First-principles data

Sn_1 on clean AlN(10-10); r2SCAN+rVV10; closest N separation at the diffusion saddle point (lowest-barrier hop) 2.15 Å; vertical distance above the clean surface's outermost atom at the saddle of the minimum-barrier hop 1.90 Å; Bader charge at the transition state of the lowest-barrier hop 0.23 e; unsigned Hirshfeld spin moment of the adatom in the transition state for the easiest hop 0.00 μB